Simulation summary

Within HSE06, dysprosium substituting for calcium in Ca<sub>4</sub>P<sub>6</sub>O<sub>19</sub> (space group P-1) (site 2i at 0.1 0.65 0.33) (remark: 4f levels left out) is found to have a transition level above valence band (+1/-1) of 4.51 eV and a transition level below conduction band (+1/-1) of 2.93 eV.